Task: estimate the r2SCAN with HSE06 band edges result for a Zn interstitial (Zn_i) in lead zirconate titanate 50/50 in #160 (using elemental reference phases for the atomic chemical potentials) (remark: a lower state may be missing; not checked against measurements).
Answer: defect formation energy E^f for a mid-gap Fermi level 0.68 eV and q minimizing the formation energy E_f(q) at E_F = E_g/2 above the VBM 2 e

Task: estimate the r2SCAN-D4/SMD//B3LYP-D4 result for the aqueous cleavage of the Si-N bond of Si(NH2)2(OH)-NHSiH3 (a cluster model of silicon nitride) by HF with HCl (3 further explicit waters, etchant at 1 mol/L, its parts already together, associative path) (remark: this method missed its lab check; probably overstates the barrier, as another protonated group would leave first; ωB97M-V's Si-N barriers are far below those from measured etch rates).
Answer: ΔG‡(25 °C, largest rise from reactants or any earlier minimum) 30.2 kJ mol⁻¹ and log10 of the reaction rate per bond in 1/s from the Eyring equation at 25 °C with the preassociated etchant complex at 1 M 7.5